Computed values

At the DFT (r2SCAN) level, cubic PdFe4Hf (F-43m, cubic) (strained +2.25% in shear between [110] and [001]) shows a magnetization M of 1.59 μB/atom.

According to r2SCAN+rVV10, trigonal ZnMg5Te6 (P-31m, trigonal) (uniaxial strain ε = -2% along [0001]) has a theoretical smallest direct gap of 0.156 eV.

At the DFT-PBEsol level, hexagonal CuSrGe (P63/mmc, hexagonal) shows a mean atomic volume of 22.8 A^3/atom.

At the DFT (r2SCAN) level, rhombohedral In2GaNaF6 (R-3m, rhombohedral) shows a mean atomic volume of 14.8 A^3/atom.

At the DFT-PBEsol level, Co3Ni2 (C2/m) shows a compression modulus of 239 GPa.

According to DFT-PBEsol, WPt2Cu (Pmmm) has a density of states within about 0.2 eV of the Fermi energy of 0.642 states/eV per atom, an average band velocity magnitude at EF of 4.968 10⁵ m/s, a G_VRH of 118.5 GPa, a polycrystalline Young's modulus (Hill) of 311.2 GPa, a Drude ħω_p (rms average over x, y and z) of 6.121 eV and a direction-averaged ρλ of 8.002 10⁻¹⁶ Ω m².

At the DFT-PBEsol level, tetragonal Pb4SSe2Te (P4/mmm, tetragonal) shows a G_VRH of 28.14 GPa, a polycrystalline Young's modulus (Hill) of 71.46 GPa, an elastic stiffness constant C11 of 88.46 GPa, an elastic stiffness constant C12 of 57.29 GPa, an elastic stiffness constant C13 of 10.58 GPa and an elastic stiffness constant C33 of 132.0 GPa.

At the hybrid DFT (HSE06) level, orthorhombic Mo6Ta2TiZr (Amm2, orthorhombic) (-1.5% (001) biaxial strain) shows a theoretical band gap Eg of 0.00 eV.